First-principles data

| Formula | System | Theory | Remark | Result |
|---|---|---|---|---|
| 1,3-dimethylimidazol-2-ylidene adsorbed on Co(0001), with a full layer of H in fcc hollows | adsorbed without dissociation, 1.19/nm² | vdW-DF2 | at best metastable, as a reacted form is lower in r2SCAN+rVV10; a bond of the surface opens | shortest adsorbate–surface C–Co distance 2.04 Å |
| cyclo[CH2CH2CH2CH2CH] adsorbed on Al/Co-terminated CoAl(110) | - | rev-vdW-DF2 | - | shortest C-Co distance (adsorbate C, surface Co) 2.14 Å; shortest C-Al distance (adsorbate C, surface Al) 2.36 Å; shortest H-Co distance (adsorbate H, surface Co) 1.64 Å; d_max(C-H) within the adsorbate 1.23 Å; maximum C-C bond length within the adsorbate 1.56 Å |